Simulation summary

With rev-vdW-DF2, we obtain for bond scission in adsorbed SiH2Cl yielding SiHCl* + H* on the Si/Ti-terminated (131) plane of the C54 polymorph of TiSi2 (Miller indices for a < b < c) (remark: not checked against measurements) a reaction energy (each species adsorbed separately) of -0.27 eV.